Calculated properties

- Cd6SSe5 (space group R3): GGA-PBEsol enthalpy of formation -0.58 eV per atom
- monoclinic Zn₄Cd₂S₃Te₃ (space group Cm, monoclinic): Stillinger-Weber (force field) bulk modulus B 71 GPa
- Al4PSb3 (space group P-4m2), +1.5% shear strain between [001] and [110]: GGA-PBEsol energy difference ΔE with respect to the unstrained lattice 0.744 meV/atom, shear stress σ_s 0.592 GPa
- tetragonal TaScO₄ (space group I4̄m2, tetragonal): MACE-MPA-0 (machine-learned potential) average volume per atom 13.5 Å^3/atom
- ScInN2 (space group C2/m), +1.5% biaxial strain in the (001) plane: r²SCAN average volume per atom 12.3 Å^3/atom
- 4H-SiC (space group P63mc), started as P63mc (form 1): HSE06@PBE theoretical E_g 3.20 eV; vs expt.: band gap = 3.3 eV (4H)
- GaAl2N3 (space group Cm), Cm order with 50% unlike pairs: PET-OMat-S (machine-learned potential) average volume per atom 11.0 Å^3/atom
- orthorhombic SnCuAg₂ (space group Pmn2₁, orthorhombic), -1.2% equibiaxial strain in (001): GGA-PBEsol longest center-to-vertex distance in the Cu coordination polyhedron 2.975 Å, (001) out-of-plane strain 1.595 %
- trigonal Cd₂AsI (space group P3m1, trigonal): LDA (remark: doubtful: it includes the strain energy of another functional's geometry) enthalpy of formation -0.29 eV per atom
- In2AlP2Bi (space group P3m1): GGA-PBEsol (remark: doubtful: it includes the strain energy of another functional's geometry) enthalpy of formation -0.11 eV per atom
- trigonal Nb₃Ta₃CN₂ (space group P3m1, trigonal): GGA-PBEsol N(E) within ~0.2 eV of E_F 0.377 states/eV per atom
- monoclinic NbYO₄ (space group P2/c, monoclinic), +1.6% equibiaxial strain in (001): GGA-PBEsol a-axis length 5.173 Å, unit-cell edge length b 5.482 Å, c-axis length 5.227 Å, ρ_calc 5.544 g/cm3, average nearest-neighbour interatomic distance 1.973 Å, distance from yttrium to the closest atom in its first coordination shell 2.283 Å; vs expt.: unstrained NbYO4 (β-fergusonite, C2/c): density = 5.57 g/cm³ (calculated from cell)